When In2Al2PSbAs2 [Cmm2, no. 35] is calculated with TASK, the directional harmonic mean hole mass ⟨1/mh*⟩⁻¹ is 0.222 m_e.
When a (110) slab of Y2Sc2AlN5 [C2/m, no. 12] (12.1 Å film) is calculated with DFT-LDA, the CBM depth below vacuum is 2.53 eV.
We ran r2SCAN meta-GGA on Ir-site Ru (Ru_Ir) (site 1 of 3) in La2Ir4InGa3 [P-4m2, no. 115] (12.5% Ru) and found that its density of states N(E) averaged over approximately EF ± 0.4 eV is 0.473 states/eV per atom.
We ran HSEsol on Cu substituting for V in V2AlC MAX phase [P63/mmc] (1 in 16) and found that its density of states N(E) averaged over approximately EF ± 0.4 eV is 0.374 states/eV per atom.